formula & symmetry & system & theory & remark & result & measured \\
\hline
ZnCuLaGe$_{2}$ & I$\bar{4}$m2 & - & HSE06 hybrid DFT & - & calculated VBM–CBM gap 0.00 eV & - \\
SrMoF6 & C2/m & - & HSE03 & - & net magnetization 0.25 μB/atom & - \\
thortveitite-type Sc$_{2}$Ge$_{2}$O$_{7}$ & - & - & HSE06+BSE & - & binding energy E$_{bind}$ of the lowest momentum-direct exciton 0.958 eV; lowest dipole-allowed exciton energy 5.477 eV; refractive index at λ = 589 nm from the Bethe–Salpeter equation 1.986 & refractive index 1.847 \\
Ni$_{2}$Ge & P6$_{3}$/mmc & (0001) biaxial strain, ε = -2% & r2SCAN meta-GGA & - & calculated VBM–CBM gap 0.00 eV & - \\
CdSnTe$_{2}$ & P3m1 & (0001) biaxial strain, ε = -1.5% & rVV10 & - & volume per atom 37.4 A^3/atom & - \\
Al$_{2}$CdSe$_{3}$Te & P1 & - & r2SCAN meta-GGA & - & calculated density 4.523 g/cm^3; mean nearest-neighbour distance 2.473 Å; cell length a 5.896 Å; b-axis length 5.987 Å; cell length c 6.834 Å; Al–neighbour distance averaged over the 4 closest atoms 2.460 Å & - \\
Mg2Zn2Se3Te & C2 & - & GGA-PBEsol & - & calculated density 4.396 g/cm^3; mean nearest-neighbour distance 2.501 Å; cell length a 13.06 Å; b-axis length 5.931 Å; cell length c 5.922 Å; β angle of the conventional unit cell 116.4 deg & - \\
ZrHfY$_{4}$N$_{6}$ & C2/m & - & GGA-PBEsol & without LO-TO splitting & maximum zone-center phonon frequency (no LO-TO splitting) 569 cm^-1 & - \\